Simulation summary

r2SCAN+rVV10 run on free-standing Hf0.5Zr0.5O2 slab (parent phase: tetragonal P42/nmc, orientation: (101), cation layers: 5), indexed on a 3.6 × 3.6 × 5.2 Å cell, Hf and Zr in alternate planes, with 3 HCl taken up on each face per 45 Å² cell (remark: not checked against measurements; it may have no barrier to the lower form; sensitive to the arrangement of H; only metastable) finished: mean bond length of O bound to 3 cations (at the face with the higher vacuum level) = 2.07 Å, mean Bader charge of O bound to 3 cations (at the face with the higher vacuum level) = -1.30 e, mean bond length of O bound to 4 cations (at the face with the higher vacuum level) = 2.23 Å, mean Bader charge of O bound to 4 cations (at the face with the higher vacuum level) = -1.34 e, mean bond length of OH bound to 3 cations (at the face with the higher vacuum level) = 2.27 Å, mean Bader charge of OH bound to 3 cations (at the face with the higher vacuum level) = -0.70 e